First-principles data

Within HSE, GaZnZr4C2 (P-6m2, #187) is found to have a density of states N(E) averaged over approximately EF ± 0.2 eV of 0.427 states/eV per atom.

In4AuNi (1 0 1) (P4/mmm, #123) (7.3 Å thick layer) was studied in HSE12, where its density of states N(E) averaged over approximately EF ± 0.2 eV equals 0.412 states/eV per atom.

Within r²SCAN, Co6Ti7 (10-11) (R-3m, #166) (12.5 Å thick layer) is found to have a density of states N(E) averaged over approximately EF ± 0.2 eV of 1.165 states/eV per atom.

MoNb2Ti4 (0 0 1) (P-1, #2) (6.0 Å thick layer) was studied in HLE17, where its density of states N(E) averaged over approximately EF ± 0.2 eV equals 1.391 states/eV per atom.

Within GGA-PBEsol, Zn3Ca2 (1 0 0) (Immm, #71) (8.8 Å thick layer) is found to have a density of states N(E) averaged over approximately EF ± 0.2 eV of 0.663 states/eV per atom.

Sr2PdAg (P4/mmm) was studied in HISS, where its density of states N(E) averaged over approximately EF ± 0.2 eV equals 0.391 states/eV per atom and its avg. Fermi velocity vF equals 7.023 10⁵ m/s.

The (110) surface of FeCo6Ni2 (Immm) (9.3 Å film) was studied in GGA-PBEsol, where its density of states N(E) averaged over approximately EF ± 0.2 eV equals 1.156 states/eV per atom and its largest single-site spin moment (m_max) equals 2.715 μ_B.

Zn2TiMg (1 1 0) (Fm-3m, #225) (11.1 Å thick layer) was studied in HSE, where its density of states N(E) averaged over approximately EF ± 0.2 eV equals 0.407 states/eV per atom.

A free-standing 2D crystal of Mo2NbSe4Te2 (Cm, #8) (1-layer-thick film) was studied in r²SCAN+D3(BJ), where its density of states N(E) averaged over approximately EF ± 0.2 eV equals 0.457 states/eV per atom.

Within r²SCAN+SOC, IrCaB (1 0 0) (C2/m, #12) (10.4 Å thick layer) is found to have a density of states N(E) averaged over approximately EF ± 0.2 eV of 0.335 states/eV per atom.

rhodium (0001) (R-3m, #166) (6.5 Å thick layer) was studied in rev-vdW-DF2, where its density of states N(E) averaged over approximately EF ± 0.2 eV equals 1.639 states/eV per atom.

Within DFT-LDA, SnNiMn (1 1 0) (F-43m, #216) (4.1 Å thick layer) is found to have a density of states N(E) averaged over approximately EF ± 0.2 eV of 0.878 states/eV per atom and a largest single-site spin moment (m_max) of 4.224 μ_B.

Within SG4, In4PtSc5 (1 0 1) (P4/mmm, #123) (9.6 Å thick layer) is found to have a density of states N(E) averaged over approximately EF ± 0.2 eV of 0.913 states/eV per atom.

Within GGA-PBEsol, the (100) surface of LaNiCuAl2 (P4/nmm) (6.3 Å film) is found to have a density of states N(E) averaged over approximately EF ± 0.2 eV of 0.859 states/eV per atom.

The (001) surface of Mg5Ga2 (C2/c) (6.8 Å film) was studied in GGA-PBEsol, where its density of states N(E) averaged over approximately EF ± 0.2 eV equals 0.384 states/eV per atom.

Within GGA-PBEsol, a (110) slab of InAu2Y (ca. 7 Å thick, outermost gold exchanged for mercury) (remark: doubtful) is found to have a density of states N(E) averaged over approximately EF ± 0.2 eV of 0.764 states/eV per atom.

Pd2Cr3 (1 1 0) (I4/mmm, #139) (7.8 Å thick layer) was studied in GGA-PBEsol, where its density of states N(E) averaged over approximately EF ± 0.2 eV equals 0.933 states/eV per atom.

MgY5Sc4 (P4/mmm) was studied in HISS, where its density of states N(E) averaged over approximately EF ± 0.2 eV equals 1.228 states/eV per atom.

Within HSEsol, InNb4C2P (11-20) (P-6m2, #187) (8.0 Å thick layer) is found to have a density of states N(E) averaged over approximately EF ± 0.2 eV of 0.449 states/eV per atom.

Within GGA-PBEsol, ZnRu2Y3 (1 1 0) (P4/mmm, #123) (9.6 Å thick layer) (remark: doubtful) is found to have a density of states N(E) averaged over approximately EF ± 0.2 eV of 0.782 states/eV per atom.

Within HSE12s, SrY4In5 (P4/mmm) is found to have a density of states N(E) averaged over approximately EF ± 0.2 eV of 0.480 states/eV per atom.

A (001) slab of CrHfP (thickness: approx. 8 Å) was studied in DFT-LDA, where its density of states N(E) averaged over approximately EF ± 0.2 eV equals 0.777 states/eV per atom and its largest single-site spin moment (m_max) equals 0.000 μ_B.

A free-standing 2D crystal of tantalum diselenide (Cmce, #64) (layer count 3) was studied in DFT-LDA, where its density of states N(E) averaged over approximately EF ± 0.2 eV equals 0.845 states/eV per atom.

Within HISS, CuIn (I4/m) is found to have a density of states N(E) averaged over approximately EF ± 0.2 eV of 0.287 states/eV per atom.